Simulation summary

* BiCaSr (space group P4/nmm, no. 129): r2SCAN+rVV10 total magnetic moment per atom 0.33 Bohr magnetons per atom
* Cu19Ce5P12 (space group P31m, no. 157): r2SCAN total magnetic moment per atom 0.04 Bohr magnetons per atom
* K2RaPtO4 (space group I-4m2): r2SCAN total magnetic moment per atom 0.00 Bohr magnetons per atom
* Bi4Ba6O (space group P4/mnc, no. 128): r2SCAN+rVV10 total magnetic moment per atom 0.00 Bohr magnetons per atom
* RuInF6 (space group C2/m, no. 12): r2SCAN+rVV10 total magnetic moment per atom 0.00 Bohr magnetons per atom
* Ba6Bi3O (space group Cmc21): r2SCAN+rVV10 total magnetic moment per atom 0.08 Bohr magnetons per atom
* Na4Pa3O10 (space group I4/mmm): r2SCAN total magnetic moment per atom 0.00 Bohr magnetons per atom
* FeNb3P6O24 (space group R3, no. 146): r2SCAN+U total magnetic moment per atom 0.15 Bohr magnetons per atom
* MgCuAgF6 (space group C2/c, no. 15): r2SCAN+U total magnetic moment per atom 0.00 Bohr magnetons per atom
* Ba2KTeO6 (space group P21/c, no. 14): r2SCAN total magnetic moment per atom 0.10 Bohr magnetons per atom
* SnCdCuO4 (space group Imma, no. 74): r2SCAN total magnetic moment per atom 0.00 Bohr magnetons per atom
* CoMg2Cl6 (space group P-31m, no. 162): r2SCAN+U+rVV10 total magnetic moment per atom 0.00 Bohr magnetons per atom